tetragonal V2Se in P4/nmm, No. 129 was studied in r2SCAN+rVV10, where its formation energy equals -0.54 eV atom⁻¹. Ag3Cu3P2S8 in P1 was studied in DFT-r2SCAN, where its formation energy equals -0.31 eV atom⁻¹. Ti5CO2N2 in R-3m was studied in DFT-r2SCAN, where its formation energy equals -2.08 eV atom⁻¹. Within DFT-r2SCAN, rhombohedral Ba2PCl in R-3m, No. 166 is found to have a formation energy of -1.97 eV atom⁻¹. Within r2SCAN+rVV10, triclinic Cu2ZnSiTe2Se2 in P1, No. 1 is found to have a formation energy of -0.33 eV atom⁻¹. Within r2SCAN+rVV10, tetragonal BeIn2Te4 in I-4, No. 82 is found to have a formation energy of -0.44 eV atom⁻¹. trigonal Tl2GeAs2S6 in P-3, No. 147 was studied in r2SCAN+rVV10, where its formation energy equals -0.33 eV atom⁻¹. Within r2SCAN+rVV10, SbAsSe3 in Pnma is found to have a formation energy of -0.19 eV atom⁻¹. orthorhombic MnPt3Cu4 in Immm, No. 71 was studied in DFT-r2SCAN, where its formation energy equals -0.30 eV atom⁻¹. Sr6ZrO8 in Fm-3m was studied in DFT-r2SCAN, where its formation energy equals -3.16 eV atom⁻¹. Measurements on Cr3B4 (Immm) find a formation enthalpy of -0.4163 eV/atom (orthorhombic, 298 K). Within DFT-PBEsol, orthorhombic Cr3B4 in Immm, No. 71 is found to have a formation energy of -0.51 eV atom⁻¹. Within DFT-r2SCAN, monoclinic BaSr3Si4O12 in C2, No. 5 is found to have a formation energy of -3.19 eV atom⁻¹. Within r2SCAN+U, tetragonal MgCoO2 in P4/mmm, No. 123 is found to have a formation energy of -2.15 eV atom⁻¹. Within DFT-r2SCAN, cubic TlPaO3 in Fd-3m, No. 227 is found to have a formation energy of -2.92 eV atom⁻¹. Within DFT-r2SCAN, Cr4Al in R-3m is found to have a formation energy of -0.11 eV atom⁻¹. Within DFT-HSE06, Ga2GeO5 in Pnnm is found to have a formation energy of -1.87 eV atom⁻¹. Within DFT-PBEsol, hexagonal La16Al13 in P-62m, No. 189 is found to have a formation energy of -0.35 eV atom⁻¹. Within DFT-r2SCAN, hexagonal La3NiAlS7 in P63, No. 173 is found to have a formation energy of -1.96 eV atom⁻¹. tetragonal SiAs4Se8 in P-4, No. 81 was studied in r2SCAN+rVV10, where its formation energy equals -0.18 eV atom⁻¹. Within HSEsol, Bi2In2Te5 in P-3m1 is found to have a formation energy of -0.24 eV atom⁻¹. Within DFT-r2SCAN, cubic CaY2O4 in Fd-3m, No. 227 is found to have a formation energy of -3.63 eV atom⁻¹. Within r2SCAN+rVV10, orthorhombic SrCaSi in Pnma, No. 62 is found to have a formation energy of -0.56 eV atom⁻¹. Within DFT-HSE06, hexagonal BaSn3O4 in P-62c, No. 190 is found to have a formation energy of -1.69 eV atom⁻¹. hexagonal Fe3InSn2 in P6/mmm, No. 191 was studied in r2SCAN+rVV10, where its formation energy equals 0.03 eV atom⁻¹.